Calculated properties

- O4 Sn1 Zn2 (space group P4$_1$22), point defect Ti$_{\mathrm{Sn}}$, in the growth that favours it most, with chemical potentials relative to the elements of -7.87 eV for Ti and -3.41 eV for Sn: r2SCAN with HSE06 band edges (remark: not checked against measurements) formation energy with Fermi level at valence band top (charge 0) 0.20 eV, formation energy with Fermi level in mid gap 0.20 eV